InGaTeS (Ima2) by DFT-r2SCAN (remark: doubtful: the cell and its end members may not have kept one structure) → ΔH_mix relative to InGaTe2 (I4/mcm) and InGaS2 (I4/mcm) 24.21 meV/atom
In2Ga2Te3S (Fmm2) by DFT-HSE06 (remark: doubtful: it includes the strain energy of another functional's geometry) → ΔH_mix relative to InGaTe2 (I4/mcm) and InGaS2 (I4/mcm) 13.72 meV/atom